aqueous [Ti(C5H7O2)(H2O)4]²⁺ ion, octahedral, doublet, ligand bound by 2 carbonyl O; ligand, in any protonation state: acetylacetonate by B3LYP-D4/C-PCM with no outer waters -> shortest bond length from Ti to the ligand's carbonyl O 1.941 Å, longest bond length from Ti to the ligand's carbonyl O 1.952 Å, shortest bond length from Ti to water 2.085 Å, longest bond length from Ti to water 2.126 Å